DFT results

- CuAl2AsSe2 (I-4m2): r2SCAN+rVV10 shear modulus 34 GPa, elastic modulus (E) 89 GPa
- AlS (#194), orbitals: Al S: the single-layer tool (HSE06, on r2SCAN+D3's structure) HSE06 band gap of the free-standing monolayer 2.82 eV
- CuHg12Cd11O24 (#12): r2SCANh ρ_calc 9.21 g/cm3, energy above the convex hull of competing phases 11 meV/atom
- ZrSnO3 (R-3), interstitial F: the study of a defect (r2SCAN+rVV10, against HSE06's band edges) E_f(defect) at EF = (EV + EC)/2 for the most favorable chemical potentials 0.45 eV, F_i formation energy (EF at midgap, elemental F reference) -3.33 eV
- Sc7As3 (#140): r2SCAN (remark: the magnetic order is undecided) largest atomic magnetic moment 0.30 μ_B, spontaneous magnetization 0.00 T, absolute spin polarisation at the Fermi level 0.00 %, energy advantage of parallel spin alignment over the best alternative arrangement -4 meV per magnetic atom
- ScWN3 (#161): r2SCAN minimum swap energy ΔE_swap over pairs of unlike atoms 1.48 eV
- PtSnTe (Pca21): HSE06 theoretical minimum vertical gap between the valence and conduction bands 0.37 eV, theoretical Eg (with SOC) 0.15 eV
- La2Sn2O7 pyrochlore: derived from a search for surface states (r2SCAN) (remark: a learned potential puts a cut that couldn't be used 0.37 J/m² lower) fraction of the bulk semilocal band gap retained at the surface 44 %
- Bi2SbTe (#166): r2SCAN average volume per atom 32.9 Å³/atom
- Hf3ZnO (#63): r2SCAN magnetic moment per atom 0.00 Bohr magnetons per atom
- Ga3SiCN3 (#6): r2SCANh theoretical minimum vertical gap between the valence and conduction bands 3.80 eV, theoretical Eg (with SOC) 3.80 eV, ρ_calc 5.52 g/cm3, energy above the convex hull of competing phases 47 meV/atom
- NaCuO2 (#12): HSE06 theoretical E_gap 2.52 eV
- CaSc17B36 (10-11) (#166): r2SCAN surface energy γ 2.70 J/m^2
- römerite (Fe3(SO4)4·14H2O): r2SCAN+rVV10 bulk modulus 35 GPa
- Mo2N (#194): r2SCAN ρ_calc 9.48 g/cm3, energy above the convex hull of competing phases 19 meV/atom, atomisation energy per atom 5.69 eV/atom, density of states at the Fermi energy 0.80 per eV per atom; vs experiment: Mo2N (cubic, Fm-3m): density = 9.46 g/cm³ (298 K)
- Ni8Ge (I4/mmm): r2SCAN theoretical E_gap 0.00 eV
- Sm2ErGa2 (#127): r2SCAN ρ_calc 7.76 g/cm3, energy above the convex hull of competing phases -1 meV/atom, density of states at the Fermi energy 0.74 per eV per atom
- PdCu5Ga2 (041) (#55): r2SCAN workfunction 4.80 eV
- M'-GdTaO4: r2SCAN elongation of the Wulff shape 1.43, particle flatness (Wulff model) 1.184, Wulff area ratio A_{hkl}/A_total for the dominant form 42 %, area-averaged γ of the equilibrium crystal shape (ECS) 1.02 J/m^2, formation energy ΔEf for a 5 nm crystallite -3.403 eV/atom, equilibrium crystal shape (ECS) sphericity Ψ 0.88
- Bi4GeS7 (#164), gallium at the germanium position: the study of a defect in HSE06 (with r2SCAN+rVV10's lattice and size correction) HSE06 donor ionization energy 0.11 eV, defect acceptor ionization energy EA − EV calculated with HSE06 1.08 eV, deepest defect level from the nearest band edge (HSE06) 0.11 eV
- Ni5Zn2Sb (221) (#65), slab: large: RPBE RPBE-calculated hydrogen adsorption energy ΔE_H* -0.696 eV
- Na2Bi (110) (#71), slab: large: r2SCAN r²SCAN adsorption energy of H 0.11 eV, CH3 adsorption energy (r2SCAN) 1.05 eV, r2SCAN adsorption energy of H relative to that of CH3 -0.94 eV
- SrMg11Pt (C2/m), (111) surface: r2SCAN surface energy γ 0.73 J/m^2
- LiGa3As2Te2 (#115): HSE06 theoretical E_gap 1.47 eV